When AlCu2GaS4 (C2, no. 5) is calculated with HSE, the E − E(I-42m ordering) is -14.73 meV/atom.